formula  space group  case  functional  remark  result
AlCo2Fe  No. 225  substitutional Sb on the Fe site (SbFe), 1-in-8 replacement  PBEsol  doubtful  density of states within about 0.4 eV of the Fermi level 0.487 states/eV per atom; spin polarisation near the Fermi level -9.94 %
NbVW2  F-43m  Ti substituting for V, 1 in 8  HISS  -  density of states within about 0.4 eV of the Fermi level 0.746 states/eV per atom
Mg2CdHgTe4  I-4  P substituting for Te, 1 in 16  r2SCAN+D3(BJ)  -  calculated widest gap near the Fermi level 1.600 eV; calculated gap between filled and empty levels 0.000 eV
PdPt3W2  No. 25  -  PET-OMAD-S (machine-learned potential)  without LO-TO splitting  highest zone-center phonon 210 cm-1
AgPd2W  No. 123  -  HSE06  -  calculated band gap 0.0 eV
Nb4AlC2As  P-6m2  neutral As vacancy, 32-atom cell  vdW-DF3-opt1  -  density of states within about 0.4 eV of the Fermi level 0.425 states/eV per atom
(010)-oriented double perovskite calcium magnesium tungstate surface  -  t_film = 8.3 Å  GAM  -  ionization potential 5.5 eV
CoRhW2  No. 139  substitutional Cu on the Co site (CuCo), 1-in-8 replacement  BEEF-vdW  -  density of states within about 0.4 eV of the Fermi level 0.642 states/eV per atom